{"formula": "cubic MgBa₃O₄", "sg": "Pm-3m", "xc": "TASK", "m_h* (harmonic average over directions) [m0]": 0.934}
{"formula": "orthorhombic TlNaSeTe", "sg": "I2₁2₁2₁", "xc": "DFT (PBEsol)", "m_h* (harmonic average over directions) [m0]": 0.330, "Voigt–Reuss–Hill shear modulus [GPa]": 4.71, "E_Hill [GPa]": 13.08, "Poisson's ratio (Voigt–Reuss–Hill average)": 0.390, "longitudinal sound velocity v_l (polycrystalline) [km/s]": 2.244}
{"formula": "monoclinic In₂Ba₃As₄", "sg": "C2/c", "xc": "HLE17", "m_h* (harmonic average over directions) [m0]": 0.429}
{"formula": "monoclinic BiScLi₂Te₄", "sg": "P2/m", "xc": "DFT (r2SCAN)", "m_h* (harmonic average over directions) [m0]": 0.265}